DFT results

We ran PBEsol on TaNbP2 [Cm, #8] ((010) biaxial strain, ε = +1.6%) and found that its longest distance from Ta to its first shell of neighbours is 2.544 Å and its strain normal to the (010) plane is -1.318 %.

We ran PBEsol on weberite-type Y3TaO7 [C222_1, #20] (-1% [010] uniaxial strain) and found that its longest distance from Ta to its first shell of neighbours is 2.019 Å and its mean transverse strain is 0.273 %.